r²SCAN predicts that Ra2SiO4 (space group C2/m) has a mass that the first step takes up from ice of 13.2 %.